## amorphous InGaZnO_x (In/Ga/Zn molar ratio 2/1/3), In atom (bonded to 6 O; 3.65 Å from the defect) at interstitial H (charge -1; as H on metal; nearest metals Ga at 1.6 Å, Ga at 2.0 Å, Zn at 2.6 Å, Zn at 3.1 Å and In at 3.3 Å)
LAK on r2SCAN geometries results
remark: such values missed their lab check, which had only other elements; a learned potential made the glass; usually not the lowest form at this charge
quadrupole coupling C_Q of ¹¹⁵In: -127 MHz

## a-InGaZnO$_{4}$, In atom (bonded to 5 O; 3.48 Å from the defect) at an O vacancy (charge +2; the missing O was bonded to 1 In, 2 Ga and 1 Zn; nearest metals Ga at 2.2 Å, Ga at 2.2 Å, In at 2.3 Å, Zn at 2.7 Å and In at 3.3 Å)
LAK on r2SCAN geometries results
remark: such values missed their lab check, which had only other elements; a learned potential made the glass
quadrupole coupling C_Q of ¹¹⁵In: -260 MHz

## amorphous InGaZnO_x (In/Ga/Zn molar ratio 10/1/1), In atom (bonded to 6 O at 2.15 to 2.32 Å), defect-free quenched configuration #1
r2SCAN results
remark: such values missed their lab check, which had only other elements; a learned potential made the glass; the sign means little, as η is near 1
quadrupole coupling C_Q of ¹¹⁵In: 139 MHz
field-gradient asymmetry η: 0.98

## amorphous InGaZnO_x (In/Ga/Zn molar ratio 3/1/2), In atom (bonded to 6 O at 2.11 to 2.26 Å), defect-free quenched configuration #7
r2SCAN results
remark: such values missed their lab check, which had only other elements; a learned potential made the glass
quadrupole coupling C_Q of ¹¹⁵In: 160 MHz
field-gradient asymmetry η: 0.76

## a-In$_{2}$O$_{3}$, In atom (bonded to 5 O; 3.46 Å from the defect) at an O vacancy holding two H (charge +2; as one H on metal and a hydroxyl; the missing O was bonded to 4 In; nearest metals In at 2.0 Å, In at 2.1 Å, In at 2.7 Å, In at 2.8 Å and In at 3.8 Å)
r2SCAN results
remark: such values missed their lab check, which had only other elements; a learned potential made the glass; the sign means little, as η is near 1
quadrupole coupling C_Q of ¹¹⁵In: 186 MHz
field-gradient asymmetry η: 0.96

## amorphous indium-gallium oxide (3:1 In:Ga), In atom (bonded to 6 O; 3.68 Å from the defect) at an O vacancy holding one H (charge +1; as H on metal; the missing O was bonded to 3 In; nearest metals In at 2.0 Å, In at 2.1 Å, In at 2.2 Å, In at 3.7 Å and In at 3.7 Å)
HSE06 on r2SCAN geometries results
remark: such values missed their lab check, which had only other elements; a learned potential made the glass
quadrupole coupling C_Q of ¹¹⁵In: -259 MHz

## amorphous In-Ga-Zn oxide (In:Ga:Zn = 2:1:1), In atom (neighbours O at 2.05, 2.13, 2.19, 2.24 and 2.36 Å; H at 1.91 Å; nearest metal Ga at 3.06 Å; 1.91 Å from the defect) at an O vacancy holding two H (charge 0; as two H on metals; the missing O was bonded to 3 In and 1 Zn; nearest metals In at 2.0 Å, In at 2.2 Å, In at 2.3 Å, Zn at 3.1 Å and Ga at 3.6 Å)
r2SCAN results
remark: such values missed their lab check, which had only other elements; a learned potential made the glass
quadrupole coupling C_Q of ¹¹⁵In: 237 MHz
field-gradient asymmetry η: 0.81

## amorphous InGaZnO_x (In/Ga/Zn molar ratio 3/1/1), In atom (bonded to 6 O at 2.07 to 2.41 Å), defect-free quenched configuration #3
HSE06 on r2SCAN geometries results
remark: such values missed their lab check, which had only other elements; a learned potential made the glass; the sign means little, as η is near 1
quadrupole coupling C_Q of ¹¹⁵In: 208 MHz